amorphous HfO2 surface at a coverage of 6.7 OH per nm², surface Hf atom (bonded to 6 O, and to N of the adsorbate; 3.2 Å below the adsorbate-free surface's top heavy atom) beside intact adsorbed SiMe3(NMe2), adsorbed at a surface density of 0.84 × 10¹⁴ per cm² / PBEsol ΔSCF on r²SCAN+rVV10 geometries (remark: its lab check passed, but had no case like this; one small patch, and a learned potential made the glass; less sure for a transition metal in a compound) / Hf 4f7/2 relative binding energy (substrate line set to zero) 0.24 eV